DFT results

[rev-vdW-DF2] Mo2SeTe3 in P3m1, neutral Se vacancy, 24-atom cell: calculated ε(lowest unoccupied) − ε(highest occupied) = 0.000 eV
[PET-OMAD-S (machine-learned potential)] Sn3Se2Te in Immm, (100) surface, 8.7 Å film: γ_surf = 0.28 J/m2
[DFT (r2SCAN)] ordered Mg0.5Cd0.5Cl2 in C2/m, #12, atomically thin sheet, 2 layers: electron affinity = 3.48 eV
[PET-OMAD-S (machine-learned potential)] ordered Hf1.5Ti0.5NbN3 in C2/m, #12: formation enthalpy = -1.69 eV/atom
[hybrid DFT (HSE06)] ordered Na0.5Li0.5Cl(110) surface in P4/mmm, #123, 5.4 Å film: electron affinity = 1.28 eV
[PET-OMAD-S (machine-learned potential)] PdTeSe(11-20) surface in P3m1, #156, 5.9 Å film: γ_surf = 0.68 J/m2
[DFT-PBE] ordered Hf0.5Zr0.5N in Pmma, #51, W substituting for Hf, 12.5% W: D(E) averaged from about 0.4 eV below to about 0.4 eV above EF = 0.281 states/eV per atom
[DFT-PBEsol] ScVMnCo(110) surface in P4mm, #99, 6.2 Å film (remark: doubtful): workfunction = 4.08 eV
[PET-MAD-S 1.6+D3(BJ) (machine-learned potential)] ScSbSeTe2 in R3m, #160, atomically thin sheet, 1 layer: energy of cleavage = 0.43 J/m2
[DFT (LDA)] Hg2SeTe in P3m1, (11-20) surface, 6.6 Å film: γ_surf = 0.24 J/m2
[DFT (r2SCAN)] ordered Ta0.2Nb0.8N in P-6m2, #187: D(E) averaged from about 0.4 eV below to about 0.4 eV above EF = 0.113 states/eV per atom
[PET-MAD-S 1.6 (machine-learned potential)] ordered Ge0.4Si0.6 in Cm, #8, B substituting for Si (next to 1 Ge and 3 Si), 1 in 18: energy of substitution = 0.55 eV